Formula & Symmetry & Case & Method & Mean lattice thermal conductivity at 300 K by the Boltzmann equation in a learned potential [W/(m K)] & Lattice thermal conductivity in its best direction at 300 K by the Boltzmann equation in a learned potential [W/(m K)] & Lattice thermal conductivity in its worst direction at 300 K by the Boltzmann equation in a learned potential [W/(m K)] & Ratio of the best direction's lattice thermal conductivity to the worst's at 300 K by the Boltzmann equation in a learned potential & Mean lattice thermal conductivity with one isotope of each element at 300 K by the Boltzmann equation in a learned potential [W/(m K)] & Mean width of the phonons, as a share of their frequency, at 300 K by the Boltzmann equation in a learned potential [%] \\
\hline
Ta3N5 & Cmcm & temperature: 300, grain: 20 & Boltzmann equation in PET-MAD, on a structure that the potential relaxed and DFT didn't & 11.26 & 15.28 & 7.87 & 1.94 & 11.27 & 2.46 \\
cobalt diantimonide & P21/c, No. 14 & temperature: 300 & Boltzmann equation in PET-MAD, on a structure that the potential relaxed and DFT didn't & 12.83 & 15.78 & 8.38 & 1.88 & 12.95 & 0.62 \\